Computed values

Compound	Symmetry	System	Theory	Remark	Intrinsic resistivity at 300 K [μΩ·cm]	observed
Ta2AlC MAX phase	P63/mmc	-	DFT-r2SCAN	-	13.5	resistivity = 23 μΩ cm (273 K)
AlB2Rh2	I4/mmm	-	DFT-PBEsol	-	35.7	-
AuNiSn2	P-3m1	-	DFT-PBEsol	-	10.6	-
CuAgSn	R-3m	-	DFT-PBEsol	-	8.9	-
AlSiSr	I41md	on the lattice of SrGaSi	DFT-PBEsol	-	69.2	-
GeLiRh2	Fm-3m	on the lattice of LiCu2Ge	DFT-PBEsol	-	3.2	-
Ta2VGe6	C222	-	DFT-r2SCAN	-	62.4	-
Hf2GaAl3	R-3m	-	DFT-r2SCAN	doubtful	28.0	-
N5Ta2V2Zr	P3m1	on the lattice of Ta2NbV2N5	DFT-r2SCAN	-	29.8	-
ordered Nb0.2Ta0.8	I4/mmm	on the lattice of NbW4	DFT-PBEsol	-	11.2	-
B2N2NiY2Zn	P-4m2	-	DFT-r2SCAN	-	21.3	-
Al4CuGa2La	P4/mmm	-	DFT-r2SCAN	-	21.7	-
CaPRu2Si	I4mm	-	DFT-r2SCAN	-	26.9	-
Ag2Al3La	P6/mmm	-	DFT-r2SCAN	-	17.4	-
LaSiZn	Pmmm	-	DFT-r2SCAN	-	85.9	-
Sc2N	R-3m	-	DFT-r2SCAN	-	45.9	-